bare Mo(110), surface Mo atom (bonded to H and 10 Mo, and to S of the adsorbate; 0.1 Å above the adsorbate-free surface's top heavy atom) beside reacted HexSH (split into C6H13S (on Mo) and H (on Mo)), coverage 0.89 per nm² by r2SCAN+rVV10 (remark: other products may be lower) => bond length Mo-H 1.91 Å, shortest bond length Mo-Mo 2.72 Å, longest bond length Mo-Mo 3.17 Å, bond length Mo-S (to the adsorbate) 2.58 Å